DFT results

| Formula | Space group | Method | Density of states within about 0.2 eV of the Fermi energy [states/eV per atom] |
|---|---|---|---|
| YSc2Pd3 | P4/mmm | r2SCAN+D3(BJ) | 0.585 |